Simulation summary

r²SCAN run on (110) Hf4InN2 surface (No. 63) finished: workfunction = 3.55 eV
r²SCAN run on Sr4LaO(BO3)3 (Cm), (130) surface finished: energy of adsorption of NH3 at a metal or metalloid ion site = -1.15 eV
HSE run on Y12Si5S28 (No. 143) finished: computed band gap with SOC = 2.48 eV [measured: Y6Si2.5S14 (alloy, hexagonal, P63): band gap 2.4 eV]
band alignment (HSE06, as a correction to r2SCAN) run on CaNdMnTiO6 (Pc), (010) surface (remark: the crystal distorts in a learned potential; 4f levels left out) finished: HSE06 conduction band offset relative to InP = 0.10 eV, HSE06 valence band offset (hole barrier) from InP = 0.43 eV, lower of the electron and hole barriers from InP (HSE06, most stable facet) = 0.10 eV
the study of a defect in DD-RSH-CAM (in r2SCAN+rVV10's lattice) run on K2HfI6 (No. 12), I vacancy (V_I) finished: deepest defect level from the nearest band edge (DD-RSH-CAM) = 0.98 eV, DD-RSH-CAM depth of the anion-vacancy donor level below the CBM = 0.98 eV
r²SCAN run on Mg2MnGa3 (No. 63) finished: magnetic moment = 0.00 μB/atom
HSEsol run on SrCd7Zn8Te12Se4 (P1) finished: computed band gap with SOC = 1.46 eV, D_calc = 5.71 g cm⁻³, formation energy ΔEcp relative to the most competing phases = 63 meV/atom
r²SCAN run on Pt7MoN16 (R-3) finished: D_calc = 12.26 g cm⁻³, formation energy ΔEcp relative to the most competing phases = 453 meV/atom, atomisation energy per atom = 4.71 eV per atom, density of states at the Fermi level = 0.19 per eV per atom